We ran HSE06 hybrid DFT on KGeBrF2 (P21/m) and found that its computed smallest direct gap is 4.62 eV and its computed Eg^SOC is 4.53 eV.